Calculated properties

When ordered Mg0.75Cd0.25 [#221] is calculated with DFT-PBEsol, the volume is 21.3 Å³ per atom.